Calculated properties

Compound & Space group & Method & Computed band gap [eV] \\
\hline
monoclinic strontium gallium oxide SrGa$_4$O$_7$ & C2/c, monoclinic & HSE & 4.36 \\
AgSc3N & Pm-3m & HSE & 0.00 \\